DFT results

compound, symmetry, system, theory, remark, result
Mn3AlB (310), "Pm-3m, No. 221", -, r²SCAN, -, surface energy 1.91 J/m2
CaY2Po4, "P2/c, No. 13", -, HSE, -, calculated band gap 1.20 eV
cubic GeV4S8, -, -, r2SCAN+rVV10, the magnetic order is undecided, net moment 0.00 μB/atom
Mn4Pd, I4/m, (100) surface, r²SCAN, -, work function 3.72 eV
Li2PtO2 (101), "Immm, No. 71", -, r²SCAN, -, surface energy 0.65 J/m2
Sr2OTe, "Cmcm, No. 63", -, r²SCAN, -, energy of formation -2.42 eV/atom
PtCu2P2, "P-1, No. 2", -, r2SCAN+rVV10, -, energy of formation -0.39 eV/atom
NiTaN2, "C2/m, No. 12", -, r²SCAN, -, bulk modulus 220 GPa
CoRhSi, Cmcm, "double counting: fixed, bands: pbesol, kelvin: 600", PBEsol+DMFT at 600 K with a fixed double counting, -, "magnetic ions' share of the states at the poorer edge of the gap by DMFT, taken as 0 if there is no gap or a wide band sets it 0.00 %"
V5Mn4Al2Si, "P-3m1, No. 164", "double counting: fixed, bands: r2scan, kelvin: 600", "r2SCAN+DMFT at 600 K with a fixed double counting, paramagnetic", -, paramagnet's gap by DMFT 0.0 eV; paramagnet's largest lasting local moment along one axis by DMFT 0.83 μB; largest instantaneous local moment along one axis by DMFT 2.16 μB
SrRh5Ge3, "P63/m, No. 176", no spin, r²SCAN, -, energy of formation -0.66 eV/atom
Ga2MoO5, "C2/m, No. 12", -, r²SCAN, -, volume 11.9 Å³/atom